Simulation summary

TiZr₅N₂ (Pmma)
functional: r2SCAN
magnetic moment: 0.00 μB per atom

NaSmS2 (R-3m), (10-14) surface
functional: r2SCAN
surface energy: 0.50 J/m²